DFT results

| crystal | symmetry | system | theory | remark | result |
|---|---|---|---|---|---|
| InScO<sub>3</sub> | Imma, #74 | cell parameters taken from YScO<sub>3</sub> | GW (G0W0@r²SCAN) | - | calculated E<sub>g</sub>^dir 2.429 eV |
| KSnP | R3m, #160 | - | PBEsol | - | K<sub>0</sub> 31 GPa |
| VTaCB | P-6m2, #187 | - | MACE-MPA-0 (machine-learned potential) | - | K<sub>0</sub> 227 GPa |
| zinc silicate-III | Pnma, #62 | under +1.5% shear between [001] and [010] | HSE06 | without LO-TO splitting | top zone-centre optical mode 1035 1/cm |